First-principles data

compound & space group & method & result \\
\hline
In4NaI5 & I4/m & HSE06 & computed band gap 2.10 eV \\
C11H13ON4Cl & P1 & r2SCAN+rVV10 shifted to the HSE06 gap & onset of direct absorption at 1 per μm 4.38 eV; computed onset above band gap 0.25 eV; onset of direct absorption at 10 per μm 4.43 eV; direct absorption at 589 nm 0.00 per μm; efficiency of an ideal solar cell 0.5 μm thick by direct absorption 0.0 % \\